Calculated properties

Within PET-MAD-S 1.6 (machine-learned potential), WAl3N2 in No. 44 (remark: doubtful: it relaxed to a cell whose proportions differ from the given one's by over 8%) is found to have an atomic volume of 11.1 A^3/atom.